## GeSn3S3Se5 [P3m1]
rev-vdW-DF2 results
formation energy per atom: -0.32 eV/atom

## tetragonal Cs2Ge2Cl3Br3 [P-4m2, #115]
PBEsol+D3 results
remark: doubtful: it includes the strain energy of another functional's geometry
formation energy per atom: -1.64 eV/atom

## trigonal PtMoS2Te2 [P3m1, #156]
DFT-LDA results
remark: doubtful: it includes the strain energy of another functional's geometry
formation energy per atom: -0.24 eV/atom

## TiNbSi2 [Pmmm]
SCAN results
formation energy per atom: -0.45 eV/atom

## Bi2CSe [Cm]
GGA-PBE results
formation energy per atom: 0.64 eV/atom

## La2FeScO6 [P4/mmm]
GGA-PBEsol results
formation energy per atom: -2.95 eV/atom

## A15 Ta3Si [Pm-3n, #223]
GGA-PBE results
formation energy per atom: -0.25 eV/atom
measured: Ta3Si (P42/n): formation enthalpy -154 kJ/mol, or -0.399 eV/atom (298 K)

## rhombohedral BaLaSn2O6 [R32, #155]
MACE-MPA-0 (machine-learned potential) results
formation energy per atom: -2.40 eV/atom

## orthorhombic V2S5 [Cmmm, #65], initial space group Cmmm
GGA-PBEsol results
remark: doubtful: it includes the strain energy of another functional's geometry
formation energy per atom: -0.45 eV/atom

## hexagonal BaYSiH [P-6m2, #187]
GGA-PBE results
formation energy per atom: -0.46 eV/atom

## orthorhombic Sr2TiSnO6 [Amm2, #38]
GGA-PBE results
formation energy per atom: -2.62 eV/atom

## cubic HfZrH4 [Fd-3m, #227]
PET-MAD-S 1.6 (machine-learned potential) results
formation energy per atom: -0.56 eV/atom

## TeSe [I4/mmm]
BLYP results
remark: doubtful: it includes the strain energy of another functional's geometry
formation energy per atom: 0.26 eV/atom

## tetragonal TiNbN2 [P4/mmm, #123]
MACE-MPA-0 (machine-learned potential) results
formation energy per atom: -1.35 eV/atom

## monoclinic Ni4Sn3Sb9 [Cm, #8]
GGA-PBE results
formation energy per atom: -0.15 eV/atom

## ZrNbO4 [P21212]
GGA-PBE results
formation energy per atom: -2.93 eV/atom

## monoclinic ZrNiSi4 [P2/c, #13]
GGA-PBEsol results
formation energy per atom: -0.32 eV/atom

## rhombohedral YScAl2P4 [R-3m, #166]
GGA-PBE results
remark: doubtful: it includes the strain energy of another functional's geometry
formation energy per atom: -0.92 eV/atom

## tetragonal CsBrF [I4/mmm, #139]
PET-MAD-S 1.6+D3(BJ) (machine-learned potential) results
formation energy per atom: -2.11 eV/atom

## Ag2NiSn [F-43m]
optB88-vdW results
remark: doubtful: it includes the strain energy of another functional's geometry
formation energy per atom: 0.15 eV/atom

## tetragonal WVO4 [I-4m2, #119]
GGA-PBE results
formation energy per atom: -2.08 eV/atom

## orthorhombic Ga2B2N3Sb [Pmm2, #25]
PBE+D3(BJ) results
formation energy per atom: -0.18 eV/atom

## cubic Al4P3N [P-43m, #215]
PET-OMAD-S (machine-learned potential) results
formation energy per atom: -0.64 eV/atom

## tetragonal Cs2AgSbI6 [P4/mmm, #123]
PET-OMAD-S (machine-learned potential) results
formation energy per atom: -0.92 eV/atom